Within DFT-PBEsol, Zn5S3Se2 (space group I-4m2) is found to have an effective mass of electrons of 0.13 m_e.

ScCsCl4 (space group R-3m) was studied in DFT-PBEsol (remark: doubtful), where its effective mass of electrons equals 2.74 m_e.

GaLuO3 (space group I4/mcm) was studied in DFT-PBE, where its effective mass of electrons equals 0.33 m_e.

Al3YLa2O9 (space group P-3m1) was studied in DFT-r2SCAN, where its effective mass of electrons equals 0.53 m_e.

Within DFT-r2SCAN, CsCl-type CsBr (space group Pm-3m) is found to have an effective mass of electrons of 0.32 m_e.

Within DFT-PBEsol, matlockite PbFCl (under an applied pressure of 2 GPa) is found to have an effective mass of electrons of 0.40 m_e.

Within DFT-PBE, GeSi3O8 (space group C2/m) is found to have an effective mass of electrons of 0.40 m_e.

Pb2ZrSnO6 (space group Pmm2) (-1.5% uniaxial strain along [100]) was studied in DFT-PBE, where its effective mass of electrons equals 0.37 m_e.